ordered AlP₀.₂As₀.₈ in R3m | PBE | volume 23.0 Å³ per atom
TiRhCu₂Al₈ in P422, neutral aluminum vacancy, 24-atom supercell | PBEsol | avg. 1NN radial relaxation around the defect (+ outward, − inward) -0.383 Å | greatest distance moved by any host atom 2.363 Å
laurionite-type HPbOBr, (100) slab, 3.6-Å-thick slab | r2SCAN | calculated direct gap E_g,dir 3.359 eV
ordered PbS₀.₇₅Se₀.₂₅ in P4/mmm, phosphorus on the sulfur site (site 1 of 2), site fraction 1/12 | PBEsol | unit cell dimension a 4.189 Å | c-axis length 11.91 Å | ⟨d⟩ from the doped site to its 6 NNs 2.903 Å | volume change per atom -0.803 %
NbMo, (010) thin film, ~9 Å thick ({110} of the parent cubic lattice), outermost Mo replaced by Re | RPBE (remark: doubtful) | density of states N(E) averaged over approximately E_F ± 0.2 eV 0.783 states/eV per atom
TiPdSi2 in P21/m, (010) surface, 7.0 Å film | PBEsol | mean nearest-neighbor separation 2.418 Å | vertical distance between the film's topmost and bottommost nuclei 5.647 Å | shortest interatomic distance d_min 2.318 Å
Al₃PAs₂ in Cm | PET-MAD-S 1.6 (machine-learned potential) | volume 22.1 Å³ per atom
ordered Ge₁.₅Si₁.₅N₄ in C2, neutral germanium vacancy (site 2 of 2), 28-atom supercell | LDA | total spin moment m_s of the cell 4 μB | maximum local spin moment 0.440 μB
ordered Cd₀.₅Zn₀.₅S₀.₅Se₀.₅ in Pmc2₁, (010) slab, 21.1-Å-thick slab | PBEsol+D3(BJ) (remark: doubtful: it includes the strain energy of another functional's geometry) | surface energy γ 0.61 J/m2
ordered PdSi₀.₇₅Ge₀.₂₅ in Pm | MACE-MPA-0 (machine-learned potential) | E_form -0.52 eV/atom
titanium phosphide in P6₃/mmc, (112̄0) slab, 6.9-Å-thick slab | PBEsol | density of states N(E) averaged over approximately E_F ± 0.2 eV 0.674 states/eV per atom
SnPtSe₄ in P2/m | r2SCAN+D3(BJ) | unit cell dimension a 5.760 Å | unit cell dimension b 3.781 Å | c-axis length 6.517 Å
Si₅C in P3m1, boron on the carbon site, site fraction 1/4 | vdW-DF | density of states N(E) averaged over approximately E_F ± 0.4 eV 0.110 states/eV per atom
TiO2, (110) film, about 10 Å thick | PBEsol | unit cell dimension a 2.940 Å | unit cell dimension b 6.497 Å | mean nearest-neighbor separation 1.882 Å | thickness between the outermost atoms 8.911 Å
Ti₂TaPd₃Si₃ in Amm2 | PBE | density of states N(E) averaged over approximately E_F ± 0.4 eV 0.577 states/eV per atom
TiSnO₄ in I4̄m2, tantalum on the tin site, site fraction 1/5 | vdW-DF-cx (remark: doubtful: the moment doesn't fit the electron count, so bands are partly filled on this k-mesh) | total spin moment m_s of the cell 0.778 μB | maximum local spin moment 0.156 μB